Calculated properties

(Be, Zr)-codoped w-AlN with Be on 4.17% and Zr on 4.17% of cation sites, unstressed, disorder represented by a single Al₄₄Be₂Zr₂N₄₈ quasirandom cell by r2SCAN (remark: the same calculation in HSE06 missed its lab check) -> computed band-gap energy (counting any defect levels) 4.22 eV